TiSi [Cmmm], (100) surface, 12.6 Å film by DFT (r2SCAN) (remark: doubtful) -> density of states N(E) averaged over approximately E_F ± 0.2 eV 0.555 states/eV per atom
Y5NiSe4 [I4/m], (110) surface, 12.6 Å film by DFT (PBEsol) -> density of states N(E) averaged over approximately E_F ± 0.2 eV 0.739 states/eV per atom
Hf₃Pd₂NiGaAl₂ [Amm2], (010) face, 12.2 Å thick layer by DFT (PBEsol) -> density of states N(E) averaged over approximately E_F ± 0.2 eV 0.622 states/eV per atom
SnGe₃ [I-42d] by DFT (r2SCAN) -> density of states N(E) averaged over approximately E_F ± 0.2 eV 0.007 states/eV per atom
ZrRhAs [P-62m] by hybrid DFT (HSE06) -> density of states N(E) averaged over approximately E_F ± 0.2 eV 0.285 states/eV per atom
SrCoSeO₆ [P312] by DFT (PBEsol) -> density of states N(E) averaged over approximately E_F ± 0.2 eV 0.483 states/eV per atom, spin polarization around the Fermi energy -98.49 %, Hill shear modulus 52.47 GPa, polycrystalline Young's modulus (Hill) 137.1 GPa, c11 249.1 GPa, c12 112.7 GPa
BaNiGe [P4/nmm], (100) surface, 10.3 Å film by BEEF-vdW -> density of states N(E) averaged over approximately E_F ± 0.2 eV 0.872 states/eV per atom
Mn2VS4 [C2/m], (001) surface, 5.2 Å film by DFT (PBEsol) -> density of states N(E) averaged over approximately E_F ± 0.2 eV 0.637 states/eV per atom, spin polarization around the Fermi energy 22.53 %, maximum spin magnetic moment on a single atom 1.827 Bohr magnetons
ScAu₅ [P-62m] by SG4 -> density of states N(E) averaged over approximately E_F ± 0.2 eV 0.507 states/eV per atom
SrCuAs [P-6m2], (11-20) surface, 6.2 Å film by DFT (LDA) -> density of states N(E) averaged over approximately E_F ± 0.2 eV 0.160 states/eV per atom
HfW₂TiO₈ [Immm], (001) face, 10.3 Å thick layer by BEEF-vdW -> density of states N(E) averaged over approximately E_F ± 0.2 eV 0.505 states/eV per atom
scandium monogermanide [I4₁/amd], (001) face, 10.0 Å thick layer by AM05 -> density of states N(E) averaged over approximately E_F ± 0.2 eV 0.768 states/eV per atom
W₅Cr [C2/m], (110) face, 8.9 Å thick layer by DFT (r2SCAN) -> density of states N(E) averaged over approximately E_F ± 0.2 eV 0.691 states/eV per atom
Sc3SeS2 [Immm], (001) surface, 5.6 Å film by DFT (r2SCAN) -> density of states N(E) averaged over approximately E_F ± 0.2 eV 0.856 states/eV per atom
Mg₃Y₃CuZn₂ [P-62m], (10-10) face, 19.2 Å thick layer by HISS -> density of states N(E) averaged over approximately E_F ± 0.2 eV 0.673 states/eV per atom
Co₂Sn₃ [P6₃/mmc], (0001) face, 18.9 Å thick layer by optB86b-vdW -> density of states N(E) averaged over approximately E_F ± 0.2 eV 0.722 states/eV per atom
Ru₃PtGeSi₃, (110) surface slab, approx. thickness 11 Å, Ga instead of the outermost Si by hybrid DFT (HSE06) -> density of states N(E) averaged over approximately E_F ± 0.2 eV 0.260 states/eV per atom
Co₃Cu₅ [R-3m] by DFT (PBEsol) -> density of states N(E) averaged over approximately E_F ± 0.2 eV 0.851 states/eV per atom, spin polarization around the Fermi energy -60.23 %, Hill shear modulus 76.71 GPa, polycrystalline Young's modulus (Hill) 202.6 GPa, c11 329.4 GPa, c12 144.9 GPa
ScPd₂Ga [P6₃/mmc], (10-10) face, 3.7 Å thick layer by optB88-vdW -> density of states N(E) averaged over approximately E_F ± 0.2 eV 0.674 states/eV per atom
Hf₂RuRh [P4/mmm], (110) face, 4.5 Å thick layer by DFT (r2SCAN) -> density of states N(E) averaged over approximately E_F ± 0.2 eV 0.654 states/eV per atom
Sc₃AgAl₃Ge₂ [P-62m] by DFT (LDA) -> density of states N(E) averaged over approximately E_F ± 0.2 eV 0.556 states/eV per atom
YbGa [Pm-3m] by DFT (PBEsol) (remark: doubtful: two programs disagree under PBEsol) -> density of states N(E) averaged over approximately E_F ± 0.2 eV 0.447 states/eV per atom, average v_F 8.008 10⁵ m/s, c11 66.09 GPa, c12 37.24 GPa, polycrystalline Poisson's ratio ν (Hill average) 0.222, polycrystalline P-wave velocity 3.108 km/s
Co₄PtNi [Pmm2] by DFT (r2SCAN) -> density of states N(E) averaged over approximately E_F ± 0.2 eV 0.867 states/eV per atom, spin polarization around the Fermi energy -68.37 %, maximum spin magnetic moment on a single atom 2.056 Bohr magnetons
TiNbMo₄Ru₂ [R-3m], (11-20) face, 4.4 Å thick layer by r2SCAN+D3(BJ)-ATM -> density of states N(E) averaged over approximately E_F ± 0.2 eV 1.012 states/eV per atom